{"compound": "RbKAu2C4", "space_group": "P-4m2, #115", "method": "TASK", "calculated energy gap [eV]": 2.88}
{"compound": "Mo2Ru4CuAl", "space_group": "R-3m, #166", "method": "HSE06", "calculated energy gap [eV]": 0.00}